DFT results

An In atom (bonded to 5 O; 3.42 Å from the defect) at an O vacancy holding two H (charge +2; as one H on metal and a hydroxyl; the missing O was bonded to 2 In and 1 Ga; nearest metals Ga at 1.8 Å, In at 2.1 Å, In at 3.0 Å, Ga at 3.7 Å and Ga at 3.7 Å) in amorphous InGaZnO4 was studied in r²SCAN (remark: not checked against measurements; a learned potential made the glass; without the cell's charged background, about 0.2 eV higher per unit of positive charge; with the core hole its sign may differ), where its initial-state In 1s core-level binding energy shift relative to the In average in the defect-free film equals -0.07 eV and its initial-state indium 1s core-electron binding energy minus that of the same atom without the defect equals 0.20 eV.